We ran r2SCAN on V$_{2}$SrNa$_{2}$O$_{7}$ in No. 155 and found that its distance to the next valence band is 0.00 eV. When LiScVO4 in Imma is calculated with r2SCAN+U, the electron effective mass is 1.70 electron masses.